{"formula": "monoclinic PtAgAu", "sg": "C2/m", "xc": "r2SCAN", "volume [A^3/atom]": 16.6}
{"formula": "orthorhombic HfGeSi", "sg": "Cmcm", "xc": "r2SCAN", "N(EF) [per eV per atom]": 0.23}
{"formula": "trigonal Mn₃Br₇Cl", "sg": "P3m1", "xc": "r²SCAN+U+rVV10", "ΔHf [eV atom⁻¹]": -1.01}
{"formula": "K2MgPd2O6", "sg": "C2/m", "xc": "r2SCAN", "ΔE(VB1–VB2) [eV]": 0.15}
{"formula": "PtCu2Zn", "sg": "Pmmn", "xc": "r2SCAN", "R(450 nm) [%]": 56, "R(550 nm) [%]": 63, "R(633 nm) [%]": 64, "R(650 nm) [%]": 64}
{"formula": "monoclinic BaSr₂TcO₆", "sg": "Pc", "xc": "r2SCAN", "ΔHf [eV atom⁻¹]": -2.57}
{"formula": "triclinic B₄C", "sg": "P1", "xc": "r2SCAN", "average Bader volume of B [Å³]": 6.0, "average Bader volume of C [Å³]": 13.4}
{"formula": "S4Br2O15", "sg": "P1", "xc": "r²SCAN+rVV10 shifted to the HSE06 gap", "RI at 589 nm (vibration direction 48° from a)": 1.68, "RI at 589 nm (vibration direction 13° from b)": 1.91, "refractive index n for 589 nm light polarised at 34° to the c axis": 2.08}
{"formula": "ilinskite (NaCu₅O₂(SeO₃)₂Cl₃)", "xc": "r²SCAN+U", "shortest Se–O bond length [Å]": 1.68, "shortest Cu–O bond length [Å]": 1.87, "shortest Cu–Cl bond length [Å]": 2.22, "shortest Na–O bond length [Å]": 2.51, "shortest Na–Cl bond length [Å]": 2.70}
{"formula": "tetragonal MgZrNi₂Sb₂", "sg": "I-42d", "xc": "r²SCAN + SOC", "valence-band spin splitting [meV]": 5, "VB spin-splitting coefficient α [eV Å]": 0.24, "conduction-band spin splitting [meV]": 3, "spin-splitting strength α in the conduction band [eV Å]": 0.13}
{"formula": "monoclinic La₃PtNTe", "sg": "P2₁/m", "xc": "r²SCAN+rVV10", "remark": "metallic, and in good metals electrons carry most of the heat", "B/G ratio": 2.20, "longitudinal speed of sound [km/s]": 3.20, "transverse sound velocity [km/s]": 1.70, "Debye-averaged speed of sound [km/s]": 1.90, "Debye temp. [K]": 181, "lower limit of lattice thermal conductivity [W/m-K]": 0.38}
{"formula": "triclinic C₂₈H₂₂N₄O₂", "sg": "P-1", "xc": "r²SCAN+rVV10", "stiffness coefficient c45 [GPa]": 3.4, "stiffness coefficient c46 [GPa]": -0.5, "stiffness coefficient c56 [GPa]": -0.4}